Computed values

formula  symmetry  case  functional  calculated widest band gap in the vicinity of the Fermi level [eV]  calculated highest occupied to lowest unoccupied eigenvalue gap [eV]
Sc4InAl2N7  Cm, monoclinic  neutral Sc vacancy (V_Sc) (site 2 of 4), calculated in a cell of 42 atoms  DFT-HSE06  2.304  0.000